Computed values

| Formula | Space group | Case | Functional | Remark | Maximum zone-center phonon frequency (no LO-TO splitting) [cm⁻¹] |
|---|---|---|---|---|---|
| Sr2CAs2BrI | Cm, no. 8 | - | PBEsol | without LO-TO splitting | 1083 |
| MoSi2-type OsAl2 | - | - | PBEsol | without LO-TO splitting | 467 |
| β-molybdenum digermanide | I4/mmm, no. 139 | ε_[100] = -1.2%, uniaxial | r2SCAN | without LO-TO splitting | 265 |
| Ni2AuSn2 | P3m1, no. 156 | - | LDA | without LO-TO splitting | 243 |
| Mg2Cd3S5 | R3m | at 0.5 GPa | PBEsol | without LO-TO splitting | 387 |
| HgPb3STe3 | R3m | - | PBEsol | without LO-TO splitting | 185 |
| B2 TiRh | Pm-3m | - | optPBE-vdW | without LO-TO splitting | 176 |
| Hf2TaN3 | Immm, no. 71 | - | PET-MAD-S 1.6 (machine-learned potential) | without LO-TO splitting | 515 |
| BaPbGe2O6 | Fm-3m | - | PBEsol | without LO-TO splitting | 702 |
| AgZnAsSe4 | I-4, no. 82 | - | SevenNet-l3i5 (machine-learned potential) | without LO-TO splitting | 262 |
| Ca3Al4Cd2 | P-62m, no. 189 | - | MACE-MPA-0 (machine-learned potential) | without LO-TO splitting | 242 |
| TaFeIr2 | I-4m2, no. 119 | keeping the CrFeIr2 lattice | PBEsol | without LO-TO splitting | 252 |